Relaxed structures from a DFT study of the etch step (*Si)(*SiH)2SiBr + H2O(g) → (*Si)(*SiH)SiBr(OH) + *SiH2 (H2O breaking the Si-Si chain bond) on Si(110), with one H on each top Si atom

They can include metastable forms, forms that only their symmetry keeps from distorting, and reference structures, such as a clean host or a free molecule. Many lattices were held, and may come from another functional. Learned potentials proposed many of the starting structures, and made any amorphous part.

A slab (1 Br, 25 H, 1 O and 60 Si atoms), relaxed in r2SCAN+rVV10 with the first 24 atoms held:
87
Lattice="11.531 0 0 0 10.8715 0 0 0 25" pbc="T T F"
H 0 0.874 6
H 3.844 0.874 6
H 7.687 0.874 6
H 1.922 3.203 6
H 5.766 3.203 6
H 9.609 3.203 6
H 0 6.309 6
H 3.844 6.309 6
H 7.687 6.309 6
H 1.922 8.639 6
H 5.766 8.639 6
H 9.609 8.639 6
Si 0 0 7.214
Si 3.844 0 7.214
Si 7.687 0 7.214
Si 1.922 4.077 7.214
Si 5.766 4.077 7.214
Si 9.609 4.077 7.214
Si 0 5.436 7.214
Si 3.844 5.436 7.214
Si 7.687 5.436 7.214
Si 1.922 9.513 7.214
Si 5.766 9.513 7.214
Si 9.609 9.513 7.214
Si 0 1.362 9.124
Si 3.844 1.358 9.128
Si 7.687 1.359 9.128
Si 1.923 2.716 9.126
Si 5.765 2.716 9.13
Si 9.608 2.716 9.124
Si 0 6.795 9.127
Si 3.845 6.795 9.126
Si 7.686 6.796 9.123
Si 1.922 8.154 9.127
Si 5.765 8.155 9.127
Si 9.609 8.154 9.126
Si -0.001 0.007 11.043
Si 3.844 0.003 11.049
Si 7.688 0.004 11.049
Si 1.924 4.072 11.044
Si 9.608 4.073 11.039
Si 0 5.426 11.039
Si 3.844 5.433 11.041
Si 7.688 5.432 11.035
Si 1.918 9.518 11.041
Si 5.766 9.518 11.044
Si 9.612 9.517 11.039
Si 5.766 4.075 11.053
Si 3.84 6.811 12.942
Si 7.691 6.804 12.936
Si 1.907 8.148 12.948
Si 9.62 8.145 12.944
Si 3.839 1.353 12.978
Si 7.697 1.354 12.977
Si 11.527 1.363 12.965
Si 1.922 2.717 12.966
Si 5.768 2.705 12.979
Si 9.608 2.728 12.965
Si 11.53 6.774 12.958
Si 5.767 8.16 12.96
Si 5.771 4.166 14.827
Si 1.924 4.085 14.874
Si 9.602 4.084 14.885
Si 11.527 5.42 14.882
Si 3.825 5.458 14.856
Si 7.709 5.469 14.862
Si 1.912 9.502 14.86
Si 5.767 9.516 14.879
Si 9.619 9.493 14.858
Si 3.831 10.839 14.877
Si 7.705 10.837 14.875
Si 11.527 10.852 14.865
H 3.787 0.817 16.101
H 7.753 0.813 16.099
H 11.522 0.844 16.086
H 1.952 3.215 16.088
H 9.593 3.178 16.068
H 0.005 6.303 16.087
H 3.854 6.319 16.076
H 7.662 6.355 16.059
H 1.903 8.627 16.072
H 5.768 8.633 16.084
H 9.627 8.619 16.07
Br 5.769 3.021 16.798
H 7.742 4.339 17.972
O 8.533 4.845 18.201
H 9.048 4.245 18.749

A slab (1 Br, 25 H, 1 O and 60 Si atoms), relaxed in r2SCAN+rVV10 with the first 24 atoms held:
87
Lattice="11.531 0 0 0 10.8715 0 0 0 25" pbc="T T F"
H 0 0.874 6
H 3.844 0.874 6
H 7.687 0.874 6
H 1.922 3.203 6
H 5.766 3.203 6
H 9.609 3.203 6
H 0 6.309 6
H 3.844 6.309 6
H 7.687 6.309 6
H 1.922 8.639 6
H 5.766 8.639 6
H 9.609 8.639 6
Si 0 0 7.214
Si 3.844 0 7.214
Si 7.687 0 7.214
Si 1.922 4.077 7.214
Si 5.766 4.077 7.214
Si 9.609 4.077 7.214
Si 0 5.436 7.214
Si 3.844 5.436 7.214
Si 7.687 5.436 7.214
Si 1.922 9.513 7.214
Si 5.766 9.513 7.214
Si 9.609 9.513 7.214
Si 0 1.363 9.123
Si 3.844 1.359 9.128
Si 7.687 1.359 9.128
Si 1.923 2.716 9.125
Si 5.766 2.717 9.131
Si 9.608 2.716 9.125
Si 0 6.794 9.127
Si 3.845 6.795 9.125
Si 7.686 6.794 9.125
Si 1.922 8.153 9.126
Si 5.766 8.154 9.127
Si 9.609 8.153 9.126
Si 0 0.006 11.04
Si 3.846 0.005 11.049
Si 7.687 0.005 11.049
Si 1.923 4.07 11.045
Si 9.607 4.07 11.045
Si 0 5.425 11.038
Si 3.844 5.431 11.039
Si 7.688 5.432 11.04
Si 1.92 9.52 11.037
Si 5.766 9.518 11.043
Si 9.611 9.519 11.037
Si 5.766 4.074 11.057
Si 3.84 6.813 12.935
Si 7.692 6.809 12.939
Si 11.53 6.783 12.95
Si 1.909 8.151 12.943
Si 9.62 8.152 12.944
Si 7.692 1.35 12.984
Si 0 1.354 12.966
Si 3.841 1.35 12.983
Si 1.922 2.712 12.965
Si 5.767 2.708 12.988
Si 9.61 2.714 12.967
Si 5.768 8.163 12.96
Si 5.77 4.174 14.835
Si 3.818 5.459 14.845
Si 1.92 4.085 14.868
Si 9.606 4.086 14.871
Si 11.529 5.427 14.868
Si 7.715 5.47 14.861
Si 1.914 9.497 14.859
Si 5.767 9.509 14.887
Si 9.618 9.495 14.862
Si -0.001 10.847 14.869
Si 3.833 10.834 14.881
Si 7.701 10.835 14.884
H 0.002 0.844 16.085
H 3.783 0.814 16.103
H 7.745 0.818 16.104
H 1.939 3.224 16.089
H 9.596 3.222 16.089
H 0.001 6.305 16.076
H 3.821 6.322 16.063
H 7.699 6.333 16.076
H 1.909 8.615 16.066
H 5.771 8.614 16.084
H 9.627 8.613 16.068
Br 5.759 3.047 16.811
H 5.855 5.466 17.969
O 5.927 6.418 18.114
H 5.017 6.707 18.23

A slab (1 Br, 25 H, 1 O and 60 Si atoms), relaxed in r2SCAN+rVV10 with the first 24 atoms held:
87
Lattice="11.531 0 0 0 10.8715 0 0 0 25" pbc="T T F"
H 0 0.874 6
H 3.844 0.874 6
H 7.687 0.874 6
H 1.922 3.203 6
H 5.766 3.203 6
H 9.609 3.203 6
H 0 6.309 6
H 3.844 6.309 6
H 7.687 6.309 6
H 1.922 8.639 6
H 5.766 8.639 6
H 9.609 8.639 6
Si 0 0 7.214
Si 3.844 0 7.214
Si 7.687 0 7.214
Si 1.922 4.077 7.214
Si 5.766 4.077 7.214
Si 9.609 4.077 7.214
Si 0 5.436 7.214
Si 3.844 5.436 7.214
Si 7.687 5.436 7.214
Si 1.922 9.513 7.214
Si 5.766 9.513 7.214
Si 9.609 9.513 7.214
Si 0 1.363 9.123
Si 3.845 1.359 9.128
Si 7.687 1.359 9.128
Si 1.924 2.716 9.125
Si 5.766 2.717 9.131
Si 9.608 2.716 9.125
Si 0 6.795 9.127
Si 3.845 6.794 9.125
Si 7.686 6.795 9.125
Si 1.923 8.153 9.126
Si 5.766 8.154 9.128
Si 9.609 8.153 9.126
Si 0.001 0.006 11.04
Si 3.845 0.005 11.049
Si 7.686 0.004 11.049
Si 1.924 4.07 11.045
Si 9.608 4.07 11.043
Si 0.001 5.424 11.037
Si 3.844 5.432 11.039
Si 7.688 5.431 11.039
Si 1.92 9.52 11.038
Si 5.766 9.518 11.044
Si 9.612 9.52 11.038
Si 5.765 4.074 11.056
Si 0.001 6.781 12.95
Si 3.84 6.811 12.937
Si 7.692 6.811 12.938
Si 1.911 8.151 12.944
Si 9.622 8.15 12.944
Si 3.84 1.349 12.984
Si 7.691 1.35 12.983
Si 0.001 1.355 12.966
Si 1.923 2.715 12.968
Si 5.765 2.707 12.986
Si 9.61 2.712 12.964
Si 5.766 8.163 12.962
Si 5.765 4.175 14.832
Si 1.926 4.088 14.871
Si 9.609 4.084 14.867
Si 0.001 5.425 14.868
Si 3.819 5.47 14.857
Si 7.715 5.463 14.854
Si 1.914 9.495 14.861
Si 5.765 9.506 14.89
Si 9.618 9.498 14.859
Si 0.001 10.848 14.868
Si 3.832 10.834 14.883
Si 7.699 10.834 14.882
H 0 0.845 16.085
H 3.783 0.816 16.104
H 7.749 0.816 16.103
H 1.941 3.225 16.09
H 9.597 3.218 16.084
H 3.835 6.335 16.071
H 7.699 6.324 16.072
H 11.525 6.303 16.077
H 1.906 8.615 16.068
H 5.764 8.611 16.086
H 9.627 8.618 16.068
Br 5.761 3.045 16.811
H 5.612 5.466 17.894
O 5.606 6.421 18.039
H 6.26 6.56 18.73

A slab (1 Br, 25 H, 1 O and 60 Si atoms), relaxed in r2SCAN+rVV10 with the first 24 atoms held:
87
Lattice="11.531 0 0 0 10.8715 0 0 0 25" pbc="T T F"
H 0 0.874 6
H 3.844 0.874 6
H 7.687 0.874 6
H 1.922 3.203 6
H 5.766 3.203 6
H 9.609 3.203 6
H 0 6.309 6
H 3.844 6.309 6
H 7.687 6.309 6
H 1.922 8.639 6
H 5.766 8.639 6
H 9.609 8.639 6
Si 0 0 7.214
Si 3.844 0 7.214
Si 7.687 0 7.214
Si 1.922 4.077 7.214
Si 5.766 4.077 7.214
Si 9.609 4.077 7.214
Si 0 5.436 7.214
Si 3.844 5.436 7.214
Si 7.687 5.436 7.214
Si 1.922 9.513 7.214
Si 5.766 9.513 7.214
Si 9.609 9.513 7.214
Si 0 1.362 9.124
Si 3.844 1.359 9.128
Si 7.687 1.359 9.128
Si 1.923 2.716 9.126
Si 5.765 2.716 9.13
Si 9.608 2.716 9.124
Si 0.001 6.795 9.126
Si 3.845 6.795 9.126
Si 7.686 6.796 9.125
Si 1.922 8.154 9.126
Si 5.765 8.155 9.128
Si 9.609 8.153 9.126
Si 0 0.007 11.042
Si 3.844 0.003 11.049
Si 7.688 0.004 11.049
Si 1.923 4.072 11.045
Si 9.607 4.072 11.039
Si 0 5.426 11.038
Si 3.843 5.432 11.041
Si 7.687 5.432 11.038
Si 1.919 9.518 11.039
Si 5.766 9.517 11.044
Si 9.612 9.517 11.039
Si 5.765 4.074 11.054
Si 3.839 6.811 12.942
Si 7.69 6.803 12.942
Si 1.907 8.148 12.945
Si 9.62 8.146 12.946
Si 3.838 1.354 12.979
Si 7.697 1.353 12.979
Si 11.528 1.361 12.966
Si 1.921 2.719 12.969
Si 5.768 2.704 12.98
Si 9.609 2.725 12.964
Si 11.529 6.776 12.956
Si 5.767 8.161 12.962
Si 5.77 4.165 14.828
Si 1.923 4.087 14.878
Si 9.61 4.078 14.882
Si 11.528 5.424 14.881
Si 3.825 5.459 14.857
Si 7.714 5.46 14.865
Si 1.909 9.499 14.858
Si 5.764 9.521 14.879
Si 9.618 9.496 14.859
Si 3.825 10.839 14.877
Si 7.704 10.839 14.879
Si 11.528 10.852 14.867
H 3.776 0.817 16.1
H 7.753 0.818 16.101
H 11.526 0.845 16.086
H 1.944 3.221 16.094
H 9.603 3.179 16.069
H 3.856 6.319 16.077
H 7.676 6.338 16.069
H 11.529 6.308 16.084
H 1.904 8.621 16.067
H 5.759 8.638 16.084
H 9.626 8.618 16.068
Br 5.747 3.01 16.795
H 7.896 3.981 17.913
O 8.678 4.442 18.244
H 8.42 4.745 19.119

A slab (1 Br, 25 H, 1 O and 60 Si atoms), relaxed in r2SCAN+rVV10 with the first 24 atoms held:
87
Lattice="11.531 0 0 0 10.8715 0 0 0 25" pbc="T T F"
H 0 0.874 6
H 3.844 0.874 6
H 7.687 0.874 6
H 1.922 3.203 6
H 5.766 3.203 6
H 9.609 3.203 6
H 0 6.309 6
H 3.844 6.309 6
H 7.687 6.309 6
H 1.922 8.639 6
H 5.766 8.639 6
H 9.609 8.639 6
Si 0 0 7.214
Si 3.844 0 7.214
Si 7.687 0 7.214
Si 1.922 4.077 7.214
Si 5.766 4.077 7.214
Si 9.609 4.077 7.214
Si 0 5.436 7.214
Si 3.844 5.436 7.214
Si 7.687 5.436 7.214
Si 1.922 9.513 7.214
Si 5.766 9.513 7.214
Si 9.609 9.513 7.214
Si 0.017 1.375 9.112
Si 3.852 1.368 9.125
Si 7.676 1.367 9.126
Si 1.934 2.724 9.119
Si 9.608 2.706 9.118
Si 3.849 6.782 9.14
Si 7.675 6.786 9.122
Si 11.525 6.793 9.117
Si 1.922 8.141 9.118
Si 5.762 8.154 9.125
Si 9.601 8.153 9.124
Si 5.768 2.738 9.173
Si 0.025 0.027 11.024
Si 3.832 0 11.03
Si 1.925 4.062 11.048
Si 9.601 4.057 11.033
Si 7.688 5.421 11.036
Si 11.523 5.408 11.01
Si 1.928 9.504 11.024
Si 5.756 9.525 11.033
Si 9.624 9.589 10.986
Si 7.67 0.029 11.055
Si 3.849 5.415 11.066
Si 5.757 4.05 11.166
Si 7.788 6.928 12.821
Si 0 6.814 12.871
Si 1.943 8.1 12.906
Si 5.789 8.144 12.925
Si 9.683 8.256 12.879
Si 3.786 1.284 12.994
Si 7.659 1.354 13.014
Si 11.514 1.358 12.965
Si 1.905 2.711 12.975
Si 9.587 2.717 12.968
Si 3.885 6.753 12.99
Si 5.687 2.646 13.132
H 6.552 4.935 14.267
Si 7.84 5.616 14.71
Si 9.637 4.144 14.829
Si 11.526 5.504 14.787
Si 1.865 9.403 14.825
Si 3.79 10.694 14.84
Si 1.864 4.122 14.852
Si 5.772 9.457 14.854
Si 9.621 9.514 14.856
Si 0.014 10.841 14.861
Si 7.679 10.821 14.893
Si 3.816 5.433 14.96
Si 5.475 3.778 15.267
H 7.552 6.39 15.944
H 11.522 6.373 16.002
H 1.828 8.527 16.034
H 9.639 8.574 16.018
H 3.717 0.578 16.107
H 0.07 0.825 16.085
H 7.672 0.804 16.119
H 1.672 3.275 16.058
H 9.632 3.351 16.09
H 3.739 6.335 16.148
H 5.78 8.563 16.051
O 6.894 3.756 16.153
H 6.786 3.344 17.019
Br 4.34 2.8 17.075

A slab (1 Br, 25 H, 1 O and 60 Si atoms), relaxed in r2SCAN+rVV10 with the first 24 atoms held:
87
Lattice="11.531 0 0 0 10.8715 0 0 0 25" pbc="T T F"
H 0 0.874 6
H 3.844 0.874 6
H 7.687 0.874 6
H 1.922 3.203 6
H 5.766 3.203 6
H 9.609 3.203 6
H 0 6.31 6
H 3.844 6.31 6
H 7.687 6.31 6
H 1.922 8.639 6
H 5.766 8.639 6
H 9.609 8.639 6
Si 0 0 7.214
Si 3.844 0 7.214
Si 7.687 0 7.214
Si 1.922 4.077 7.214
Si 5.766 4.077 7.214
Si 9.609 4.077 7.214
Si 0 5.436 7.214
Si 3.844 5.436 7.214
Si 7.687 5.436 7.214
Si 1.922 9.513 7.214
Si 5.766 9.513 7.214
Si 9.609 9.513 7.214
Si 0.007 1.371 9.117
Si 3.85 1.364 9.117
Si 7.688 1.363 9.128
Si 1.929 2.721 9.117
Si 5.771 2.726 9.147
Si 9.608 2.718 9.129
Si 3.848 6.8 9.126
Si 7.68 6.78 9.148
Si 11.518 6.791 9.118
Si 1.909 8.138 9.112
Si 5.774 8.152 9.124
Si 9.601 8.154 9.131
Si 0.013 0.03 11.038
Si 1.927 4.088 11.024
Si 3.848 5.438 11.042
Si 11.52 5.426 11.026
Si 1.912 9.496 11.017
Si 5.784 9.518 11.033
Si 9.628 9.55 11.025
Si 3.832 10.825 10.989
Si 7.696 0.023 11.057
Si 5.746 4.063 11.103
Si 9.601 4.071 11.052
Si 7.683 5.422 11.089
Si 3.762 1.248 12.919
Si 11.515 1.422 12.943
Si 1.933 2.725 12.928
Si 0.006 6.804 12.917
Si 1.934 8.116 12.917
Si 5.794 8.165 12.948
Si 9.647 8.214 12.942
Si 7.665 1.369 12.997
Si 5.656 2.595 12.974
Si 9.572 2.769 13.007
Si 3.89 6.789 12.96
Si 7.731 6.846 12.966
Si 0.042 0.05 14.825
Si 2.01 4.105 14.817
Si 0.123 5.456 14.818
Si 1.869 9.452 14.818
Si 3.794 10.744 14.827
Si 9.706 4.18 14.899
Si 3.954 5.444 14.895
Si 5.775 9.499 14.869
Si 9.656 9.604 14.853
Si 7.685 10.861 14.892
Si 5.464 3.653 15.079
Si 8.218 5.979 15.091
O 7.06 3.502 15.491
H 9.054 7.05 15.687
H 3.694 0.706 16.047
H 1.894 3.244 16.027
H 7.041 5.925 16
H 0.158 6.332 16.028
H 1.815 8.593 16.039
H 7.678 0.833 16.123
H 0.096 0.888 16.061
H 9.728 3.339 16.134
H 3.903 6.285 16.126
H 5.778 8.605 16.067
H 9.76 8.837 16.123
H 7.247 3.605 16.433
Br 4.651 2.88 17.071
